{"compound": "amorphous In-Zn oxide (In:Zn = 2:1)", "system": "O atom (bonded to 2 In and 1 Zn; 3.02 Å from the defect) at interstitial H (charge +1; as a hydroxyl; nearest metals Zn at 2.5 Å, In at 2.6 Å, In at 2.7 Å, In at 3.1 Å and Zn at 3.1 Å)", "method": "HSE06 on r2SCAN geometries", "remark": "such values missed their lab check; a learned potential made the glass; includes a lasting rearrangement of the glass", "electric quadrupole coupling constant C_Q of the O-17 nucleus [MHz]": 5.88}
{"compound": "amorphous Ga-Zn oxide (Ga:Zn = 1:2)", "system": "O atom (bonded to 1 Ga and 3 Zn; 3.36 Å from the defect) at an O vacancy with one H 4.0 Å away (charge -1; as H on metal; the missing O was bonded to 1 Ga and 2 Zn; the metals nearest to the vacant site are Zn at 1.4 Å, Zn at 1.7 Å, Ga at 2.1 Å, Ga at 3.1 Å and Zn at 3.2 Å)", "method": "LAK on r2SCAN geometries", "remark": "such values missed their lab check; a learned potential made the glass; metals trap two of the electrons, and in HSE06 such forms are almost never as stable as charge +1", "electric quadrupole coupling constant C_Q of the O-17 nucleus [MHz]": -1.53}
{"compound": "low-density a-InGaZnO4 model with ρ = 4.75 g·cm⁻³", "system": "O atom (bonded to 2 In and 2 Zn; 2.85 Å from the defect) at an O vacancy holding two H (charge 0; as two H on metals; the missing O was bonded to 2 In, 1 Ga and 1 Zn; nearest metals In at 2.0 Å, Ga at 2.3 Å, Zn at 2.6 Å, In at 2.6 Å and Zn at 3.5 Å)", "method": "HSE06 on r2SCAN geometries", "remark": "such values missed their lab check; a learned potential made the glass; includes a lasting rearrangement of the glass; the sign means little, as η is near 1", "electric quadrupole coupling constant C_Q of the O-17 nucleus [MHz]": -1.97}
{"compound": "amorphous In-Ga oxide (In:Ga = 1:5)", "system": "O atom (bonded to 3 Ga; 2.88 Å from the defect) at an O vacancy holding two H (charge +2; as one H on metal and a hydroxyl; the missing O was bonded to 3 Ga; nearest metals Ga at 1.8 Å, Ga at 2.1 Å, Ga at 2.1 Å, Ga at 3.1 Å and Ga at 3.6 Å)", "method": "HSE06 on r2SCAN geometries", "remark": "such values missed their lab check; a learned potential made the glass", "electric quadrupole coupling constant C_Q of the O-17 nucleus [MHz]": 5.57}
{"compound": "a-In-Zn-O (cation ratio In:Zn = 1:3)", "system": "O atom (bonded to 2 In and 2 Zn; 2.80 Å from the defect) at an O vacancy with one H 3.5 Å away (charge -1; as H on metal; the missing O was bonded to 1 In and 3 Zn; the metals nearest to the vacant site are Zn at 1.5 Å, Zn at 2.0 Å, Zn at 2.1 Å, In at 2.1 Å and In at 3.5 Å)", "method": "HSE06 on r2SCAN geometries", "remark": "such values missed their lab check; a learned potential made the glass; it may ionize in a larger cell; metals trap two of the electrons, and in HSE06 such forms are almost never as stable as charge +1", "electric quadrupole coupling constant C_Q of the O-17 nucleus [MHz]": 4.29}
{"compound": "amorphous In-Ga-Zn-O (In:Ga:Zn = 2:3:1)", "system": "O atom (bonded to 2 Ga at 1.84 Å), pristine, quenched model 7", "method": "LAK on r2SCAN geometries", "remark": "such values missed their lab check; a learned potential made the glass", "electric quadrupole coupling constant C_Q of the O-17 nucleus [MHz]": 4.75}
{"compound": "amorphous Ga-Zn oxide (Ga:Zn = 1:5)", "system": "O atom (bonded to 1 Ga and 2 Zn at 1.79 to 1.90 Å), defect-free, quenched sample 4", "method": "LAK on r2SCAN geometries", "remark": "such values missed their lab check; a learned potential made the glass", "electric quadrupole coupling constant C_Q of the O-17 nucleus [MHz]": 4.85}
{"compound": "In2O3 in the amorphous phase", "system": "O atom (neighbours In at 2.20 Å (which has 4 O), In at 2.23 Å (6 O), In at 2.32 Å (5 O), In at 2.42 Å (5 O); 2.43 Å from the defect) at an O vacancy holding one H (charge +1; as H on metal; the missing O was bonded to 3 In; nearest metals In at 2.1 Å, In at 2.2 Å, In at 2.3 Å, In at 3.1 Å and In at 3.2 Å)", "method": "r2SCAN meta-GGA", "remark": "such values missed their lab check; a learned potential made the glass; the sign means little, as η is near 1", "electric quadrupole coupling constant C_Q of the O-17 nucleus [MHz]": 2.22, "asymmetry parameter η of the electric field gradient tensor": 0.90}
{"compound": "a-In-Ga-O (cation ratio In:Ga = 3:1)", "system": "O atom (bonded to 4 In at 2.17 to 2.25 Å), pristine, quenched model 7", "method": "LAK on r2SCAN geometries", "remark": "such values missed their lab check; a learned potential made the glass; the sign means little, as η is near 1", "electric quadrupole coupling constant C_Q of the O-17 nucleus [MHz]": -1.38}
{"compound": "a-Ga-Zn-O (cation ratio Ga:Zn = 1:1)", "system": "O atom (bonded to 1 Ga and 3 Zn; to 1 Ga and 2 Zn without the defect; 2.91 Å from the defect) at interstitial H (charge -1; as H on metal; nearest metals Zn at 1.6 Å, Zn at 1.8 Å, Ga at 3.1 Å, Ga at 3.2 Å and Zn at 3.3 Å)", "method": "r2SCAN meta-GGA", "remark": "such values missed their lab check; a learned potential made the glass; usually not the lowest form at this charge", "electric quadrupole coupling constant C_Q of the O-17 nucleus [MHz]": -1.70, "asymmetry parameter η of the electric field gradient tensor": 0.40}
{"compound": "amorphous In-Ga-Zn-O (In:Ga:Zn = 3:1:1)", "system": "O atom (bonded to 3 In at 2.07 to 2.11 Å), pristine, quenched model 8", "method": "r2SCAN with semicore states", "remark": "such values missed their lab check; a learned potential made the glass", "electric quadrupole coupling constant C_Q of the O-17 nucleus [MHz]": 4.35}
{"compound": "a-Ga-Zn-O (cation ratio Ga:Zn = 2:1)", "system": "O atom (bonded to 2 Ga and 1 Zn; 3.65 Å from the defect) at interstitial H (charge -1; as a hydroxyl; nearest metals Zn at 2.3 Å, Ga at 2.4 Å, Ga at 2.5 Å, Ga at 2.7 Å and Ga at 2.8 Å)", "method": "LAK on r2SCAN geometries", "remark": "such values missed their lab check; a learned potential made the glass; metals trap two of the electrons; includes a lasting rearrangement of the glass", "electric quadrupole coupling constant C_Q of the O-17 nucleus [MHz]": 5.11}